Crystal	Case	Method	Remark	Shortest interatomic distance from Tl [angstrom]
single interstitial Tl atom in a-Al2O3	q = +3, ensemble mean over amorphous models, lowest-energy site in each	DFT-r2SCAN	this method missed its lab check; a learned potential made the glass	2.12